Computed values

Crystal; Space group; Case; Theory; Remark; Result
(101)-oriented alpha-cristobalite SiO₂ with a silanol number of 4.9 OH/nm2 (all single silanols); -; "reaction O-AlMe2* + H2O2 → O-AlMe(OMe)* + H2O (oxidant's insertion; following O-H* + AlMe3 → O-AlMe2* + CH4; the grafted Al is bonded to one O and one OH of the surface), cell area 1.63 nm²"; HSE06-D3(BJ)//r2SCAN+rVV10 with a ωB97M-V cluster correction; "not checked against measurements; a lower path may exist"; overall energy barrier including desorption (largest rise from any state to a subsequent one) 1.15 eV
tetragonal hafnium(IV) silicate; I4₁/amd; La-P pair (La_Hf–P_Si), charge -2, atom: Si with 4 O at 1.67 to 1.71 Å and 1 P at 2.30 Å, 2.3 Å from the defect; PBEsol ΔSCF on r2SCAN geometries; "such values missed their lab check; the frozen core may make Si's shifts 10 to 20% too large"; Si 2p core-level shift relative to the perfect crystal -0.79 eV
WCl₅ on hydroxylated bixbyite In₂O₃(111) with 3.4 bridging OH per nm²; -; non-dissociative adsorption, θ = 0.56 nm⁻²; r2SCAN+rVV10; "the gap nearly closes, so it's sensitive to the cell and method; a bond of the surface opens"; "net Bader charge of the adsorbate -0.46 e; adsorption-induced change in vacuum level, ΔE_vac 1.46 eV; absolute value of the Hirshfeld magnetic moment on the adsorbate 1.02 Bohr magnetons"
(101̄0) face of beta-Si₃N₄ carrying 4.5 NH₂ and 4.5 NH groups per square nanometer; -; "etch step (*N)2SiF2 + HF(g) + HF(g) → (*N)SiF3 + *NH + HF(g) (HF breaking the Si-N back bond, with a second HF as the proton's relay; once the site has reacted with 1 HF), cell area 1.32 nm²"; r2SCAN+rVV10; not checked against measurements; "net energy change from isolated reactants to isolated products -1.12 eV; adsorbed product complex energy with respect to the isolated reactants -1.68 eV; desorption energy E_des of the volatile product 0.56 eV"
the reaction SiH3Cl* → SiH3* + Cl* on Si-terminated NiSi2(111) precovered with 5.2 CH2CHCH2 per nm²; -; 1.15 nm² cell; r2SCAN+rVV10//rev-vdW-DF2; "the same calculation in rev-vdW-DF2 missed its lab check on clean surfaces' barriers; the surface itself rearranges; the layer has a lower arrangement that the search missed; the layer rearranges into a higher form than its reference, and a lower one may exist; the search may have missed a lower arrangement of the layer; only an estimate, as no saddle converged"; "forward activation barrier from the adsorbed reactant 2.25 eV; reverse activation barrier from the separately adsorbed products 2.92 eV"
boron interstitial in amorphous Ta₅₀N₃₂O₁₈; -; initially placed in the largest voids and relaxed, averaged over sites; r2SCAN; a learned potential made the glass; "electrons lost by B at its resting site (Bader analysis) 0.59 e; B Bader volume at the local minimum 7.5 Å^3; local magnetic moment of B in the relaxed position 0 Bohr magnetons; first-neighbour distance of the B atom at its local energy minimum 1.55 angstrom"
wurtzite gallium mononitride; -; Li-Li pair (Li_Ga–Liᵢ), charge +1, spin 1, about Cs symmetry, nucleus: Ga with 4 N at 1.91 to 1.98 Å and 1 Li at 2.63 Å, 1.98 Å from the atom with the most spin, mean of 2 alike; r2SCAN on HSE06 geometries; -; "⁶⁹Ga quadrupole coupling constant 19.0 MHz; ∫(ρ↑ − ρ↓) dV over the atom's Voronoi cell -0.006 electrons"
the aqueous cleavage of the Ti-N bond of TiF3-NHTi(OH)3 (a cluster model of the oxidised surface of a nitride of Ti) by H3PO4; -; 3 further explicit waters, etchant at 1 mol/L, a path on which the metal first binds the new group; PBE0-D3(BJ)/SMD//B3LYP-D4; "this method missed its lab check; the change with temperature is unreliable; rough, as its top isn't a saddle; the metal has fewer neighbors than in many solids, so may react far more easily than its film; the metal may hold too few waters; ωB97M-V's barriers on metals are below measured ones; forms with a further bridge, which can be much lower, were left out"; "common logarithm of the transition-state theory (TST) rate per bond per second in 1 molar etchant at 80 °C 7.5; common logarithm of the transition-state theory (TST) rate per bond per second in 1 molar etchant at 160 °C 8.8"
freestanding (110)-oriented rutile TiO₂ (P42/mnm) film 6 cation layers thick; -; 2 × 1 lateral supercell, no passivation, Be_Ti ×1 and V_O ×1 per 38 Å² cell, dopants in the outermost cation plane; one-shot HSE06 on r2SCAN+rVV10 orbitals and geometries; "not checked against measurements; the k-mesh can miss a band edge"; "ionization energy (IE) on the side nearer the dopant atoms 8.42 eV; ionization potential on the side away from the dopants 8.32 eV"
Rh growth on Rh(100) by thermal ALD with sequential exposures to Rh(hexafluoroacetylacetonate)(CO)₂ and NH₃; -; doses: 10 Pa for 2 s then 100 Pa for 10 s, with 5 s purges, hfac: hexafluoroacetylacetonate; a mean-field microkinetic model on r2SCAN+rVV10//rev-vdW-DF2 (worse than guessing on published processes); "this model missed its lab check; the model has no sink for the precursor's carbon, so any that stays limits growth; saturation is unsure, as dense layers rebuild the surface; no growth of Rh, with solid C favoured; that may be false, as this functional puts deposition too far uphill"; "net Rh gain per ALD cycle at a substrate temperature of 100 °C 0.00 atoms/nm²; net Rh gain per ALD cycle at a substrate temperature of 200 °C 0.00 atoms/nm²; net Rh gain per ALD cycle at a substrate temperature of 300 °C 0.00 atoms/nm²; net Rh gain per ALD cycle at a substrate temperature of 400 °C 0.12 atoms/nm²"
interstitial H atom in the vicinity of the a-HfO₂/a-Al₂O₃ interface; -; distance to interface 1 = 2.7 Å, in a-HfO₂, CN(O) = 1 at q = +1, CN(Hf) = 2 at q = -1; HSE06; "one site in one model; a metastable level; the H stays a proton, with its electrons on the stack's own atoms; this method missed its lab check; includes rebonding"; "optical (vertical) transition level ε_opt(0→-1) with respect to the valence band maximum of amorphous HfO₂ 5.67 eV; Franck-Condon relaxation energy in charge state -1 after the vertical transition from 0 3.44 eV; optical (vertical) transition level ε_opt(-1→0) with respect to the valence band maximum of amorphous HfO₂ -0.01 eV; Franck-Condon relaxation energy in charge state 0 after the vertical transition from -1 2.24 eV; mass-weighted structural difference between the equilibrium geometries in charge states 0 and -1 7.3 amu^½ Å"
wurtzite AlN; P63mc; P on N's site, net spin 0 μB at charge +2 and 1 μB at charge +1, in a metastable form at charge +2; DD-r2SCAN; "a lower electronic state was found; one vibration describes it poorly; such barriers missed their lab check, and real ones can be far lower"; classical hole trapping barrier from configuration-coordinate potential energy curves, defect charge +1 before capture 0.07 eV
diamond cubic elemental silicon; Fd3̄m; Se-Te pair (Se_Si–Te_Si), M_tot = 1 μ_B at q = +1, M_tot = 0 μ_B at q = 0; HISS; "depends on the cell's size; this method missed its lab check"; "ε(0/+1) − E_v 1.33 eV; E_c − ε(0/+1) 0.09 eV"
Pca2_1 HfO₂ (111) slab in vacuum (2 cation layers); -; c as the polar axis, 4 O removed from each side per 45 Å² cell, 2 F added for every O removed; LDA on r2SCAN+rVV10 geometries; "not checked against measurements; includes the effect of the field from its faces' net charge; it may have no barrier to the lower form; only metastable"; "surface excess energy per unit area, averaged over the top and bottom surfaces and referenced to the crystal and free HF and H₂O at 0 K -0.847 J m-2; energy with respect to the bulk monoclinic (P21/c) phase and isolated HF and H₂O molecules at 0 K -545.1 meV per cation; energy of the exchange reaction between the bare film and HF, evolving H₂O, per O replaced by 2 F (negative if exothermic) -1.663 eV"
4H-SiC(0001), with one OH on each top Si atom; -; "band of the bend of OH bonded to Hf and Si (mixed with the rock of CH3 bonded to N; the lower in wavenumber of 2 such; one mode per cell) at the reacting site after the step O-H* + Hf(NMe2)4 → O-Hf(NMe2)3* + HNMe2, 1.0 nm² cell"; r2SCAN+rVV10; "an idealized termination; the product may have lower forms"; "vibrational frequency in the harmonic approximation 1078 cm⁻¹; harmonic frequency ω of the deuterated analog (D for H) 813 cm⁻¹"
gaseous MoCl5(NCO); -; name: pentachloro(isocyanato)molybdenum; binary-encounter-Bethe (BEB) theory on G0W0 levels//ωB97X-D3(BJ); not checked against measurements; "σ_ion (total, electron impact, 12 eV) 0.516 Å²; σ_ion (total, electron impact, 15 eV) 3.72 Å²; σ_ion (total, electron impact, 20 eV) 10.0 Å²; σ_ion (total, electron impact, 30 eV) 18.5 Å²; σ_ion (total, electron impact, 50 eV) 25.3 Å²; σ_ion (total, electron impact, 70 eV) 26.6 Å²"
short-circuited Cu(111)/wurtzite Zn₀.₆₇Mg₀.₃₃O(0001)/Cu(111) capacitor; -; t = 8 cation planes, ordered alloy with the scarcer cation in zigzag chains, fcc Cu with in-plane lattice set to the film's, abrupt interfaces, single ferroelectric domain, interface that P points away from; r2SCAN+rVV10; not checked against measurements; "interfacial Mg–Cu contact density (Mg in the film, Cu in the electrode) 9.8 per nm²; shortest contact distance between film Mg and electrode Cu atoms 2.86 angstrom; interatomic distance averaged over Mg(film)···Cu(electrode) contacts 3.04 angstrom"
Si* on Ru(101̄1); -; 1.5 Si/nm², most stable site; rev-vdW-DF2; -; "z(Si) − z(top atoms of clean surface) 1.28 angstrom; shortest Si–Ru distance 2.40 angstrom; Bader charge on Si 0.47 e"
Al-N bond cleavage in Al(OH)₂(H₂O)-NHAl(OH)₂(H₂O) by (COOH)2(aq), with Al(OH)₂(H₂O)-NHAl(OH)₂(H₂O) as a model cluster for AlN; -; pathway with the entering group first bound to the metal, at 1 M etchant with 3 more explicit waters; LC-ωPBE-D3(BJ)/SMD//B3LYP-D4; "this method missed its lab check; the change with temperature is unreliable; the metal has fewer neighbors than in many solids, so may react far more easily than its film; the metal may hold too few waters; ωB97M-V's barriers on metals are below measured ones; forms with a further bridge, which can be much lower, were left out"; common logarithm of the transition-state theory (TST) rate per bond per second in 1 molar etchant at 80 °C 1.5
a-InGaZnO₄; -; "In atom (with a share of the trapped electrons; neighbours O at 2.18, 2.48 and 2.50 Å; nearest metal Zn at 3.24 Å; 2.26 Å from the defect) at an O vacancy holding two H (charge 0; as one H on metal and a hydroxyl; the missing O was bonded to 3 In; nearest metals In at 2.0 Å, In at 2.2 Å, In at 2.3 Å, Zn at 3.0 Å and In at 3.2 Å)"; r2SCAN; "not checked against measurements; a learned potential made the glass; includes a lasting rearrangement of the glass; with the core hole its sign may differ"; "initial-state In 1s core-level shift (CLS) from the mean In binding energy in the defect-free film -0.05 eV; In 1s binding energy shift in the initial-state approximation, relative to the same atom without the defect -0.31 eV"
w-GaN:Cr with Cr at 4.17% of cation sites; -; zero external stress, single Ga₄₆Cr₂N₄₈ SQS cell, lowest-lying free (unconstrained) switching path found, 48-f.u. cell; r2SCAN; not checked against measurements; transition-state energy for polarization switching, relative to the initial polar state 106.2 meV per formula unit
hydroxylated monoclinic ZrO₂(1̄11) surface (4.5 bridging OH/nm²); -; F atom (bonded to C, and to Zr of the surface) of intact adsorbed octafluorocyclobutane, surface coverage 0.75 nm⁻²; r2SCAN on r2SCAN+rVV10 geometries; -; "Bader charge on F in the ground state -0.67 e; Q_Bader of F (final state, incl. core-hole charge) 0.04 e; Bader electrons gained by the adsorbate upon core-hole creation (overestimates the charge transfer) 0.07"
amorphous In-Zn oxide (In:Zn = 1:5); -; "O atom (bonded to 2 In and 2 Zn; 3.27 Å from the defect) at an O vacancy holding one H (charge -1; as H on metal; the missing O was bonded to 4 Zn; nearest metals Zn at 1.7 Å, Zn at 1.8 Å, Zn at 1.9 Å, Zn at 2.1 Å and Zn at 3.2 Å)"; r2SCAN; "such values missed their lab check; a learned potential made the glass; it may ionize in a larger cell; metals trap two of the electrons, and in HSE06 such forms are almost never as stable as charge +1; the sign means little, as η is near 1"; "¹⁷O QCC (C_Q) 2.44 MHz; quadrupole asymmetry parameter η 1"
wurtzite indium mononitride; P6₃mc; Ba substituting for In (Ba_In); r2SCAN with HSE06 band edges; "a further charge may be stable; this method missed its lab check"; single stable charge state of the dopant 0.00 e